[DFT (r2SCAN)] monoclinic Ga2O3, complex formed by S substituting for O and C substituting for O, charge 0, on the O site with 3 Ga at 1.84 to 1.94 Å, atom: Ga with 5 O at 1.95 to 2.26 Å and 1 C at 1.98 Å, 2.0 Å from the defect: ground-state q_Bader(Ga) = 1.81 e, defect-induced change in the Bader charge on gallium = -0.19 e